compound & symmetry & theory & remark & result \\
\hline
Fr$_{3}$ScF$_{6}$ & I4/m, #87 & DFT (PBEsol) & without LO-TO splitting & highest optical phonon frequency at Γ 482 cm⁻¹ \\
HfNCl & R-3m & PET-MAD-S 1.6 (machine-learned potential) & - & formation energy from the elements -2.1 eV/atom \\